Computed values

We ran DFT (PBEsol) on YAlO3(001) (Pnma, #62) and found that its specific surface energy is 1.73 J m-2.

When In4BiTe2(103) (I41/amd, #141) is calculated with r2SCAN+rVV10, the specific surface energy is 0.36 J m-2.

When Ti3Ge2(221) (P4/mbm, #127) is calculated with DFT (PBEsol), the specific surface energy is 2.01 J m-2.

When the (110) surface of AgCd2InS4 (Pmn21) is calculated with DFT (r2SCAN), the specific surface energy is 0.35 J m-2.

We ran DFT (r2SCAN) on the (10-10) surface of La2Si3O9 (P63/m) and found that its specific surface energy is 0.90 J m-2.

When Nb3Mo7(11-1) (C2/m, #12) is calculated with r2SCAN+rVV10, the specific surface energy is 3.55 J m-2.

When the (10-1) surface of Bi2MgSnO6 (P21/c) is calculated with DFT (r2SCAN), the specific surface energy is 0.94 J m-2.

We ran DFT (r2SCAN) on Y2Ru(110) (I4/mcm, #140) and found that its specific surface energy is 1.13 J m-2.

We ran r2SCAN+rVV10 on BaZnGeSe4(110) (Ama2, #40) and found that its specific surface energy is 0.37 J m-2.

When Lu3Pt4(4-3-11) (R-3, #148) is calculated with r2SCAN+rVV10, the specific surface energy is 1.68 J m-2.

We ran DFT (r2SCAN) on the (110) surface of HfTiO4 (Cmmm) and found that its specific surface energy is 1.25 J m-2.

When BaCu3Si2(001) (Cmcm, #63) is calculated with DFT (r2SCAN), the specific surface energy is 0.87 J m-2.